TiIr2In intermetallic (No. 123) by TPSS → volume 15.8 Å³/atom
CoAuCu (P3m1) by HISS → density of states within about 0.2 eV of the Fermi level 0.233 states/eV per atom, spin polarisation near the Fermi level -7.90 %, largest spin moment on one atom 1.962 μB